Computed values

Crystal & Functional & Remark & Result \\
\hline
one Br atom on free-standing monolayer h-BN with a single B vacancy & r2SCAN+rVV10 & r2SCAN+rVV10 missed the one such barrier measured; the atom probably desorbs more easily than it passes & permeation barrier across the sheet relative to the landing site 2.61 eV \\
one gallium adatom on free-standing graphene bearing a Stone-Wales defect & r2SCAN+rVV10 & not checked against measurements & through-sheet diffusion barrier from where the atom lands 5.05 eV \\
one Nb atom on defect-free freestanding single-layer 1T-HfS2 & RPBE on r2SCAN+rVV10 geometries & not checked against measurements & through-sheet diffusion barrier from where the atom lands 2.81 eV \\
single Ti atom on freestanding pristine hexagonal bilayer SiO2 & rev-vdW-DF2 on r2SCAN+rVV10 geometries & not checked against measurements & through-sheet diffusion barrier from where the atom lands 0.50 eV \\
one Sn atom on free-standing monolayer h-BN with a 21.8° tilt boundary of pentagons and heptagons, with N-N bonds & rev-vdW-DF2 on r2SCAN+rVV10 geometries & not checked against measurements & through-sheet diffusion barrier from above, starting at the landing site 4.06 eV; out-of-plane diffusion barrier across the sheet from the bottom side, from the landing site 4.06 eV \\
Pt single atom on free-standing 1L h-BN with a four-atom vacancy cluster (one N plus three neighbours) whose 6 rim atoms are substituted by O & RPBE on r2SCAN+rVV10 geometries & not checked against measurements & through-sheet diffusion barrier from where the atom lands 1.17 eV \\
single Na atom on defective monolayer h-BN (divacancy, free-standing) & RPBE on r2SCAN+rVV10 geometries & not checked against measurements; leaving the opening costs more & through-sheet diffusion barrier from where the atom lands 2.16 eV \\
Li single atom on pristine 1H-phase NbS2 monolayer, free-standing & rev-vdW-DF2 & not checked against measurements & through-sheet diffusion barrier from where the atom lands 4.21 eV \\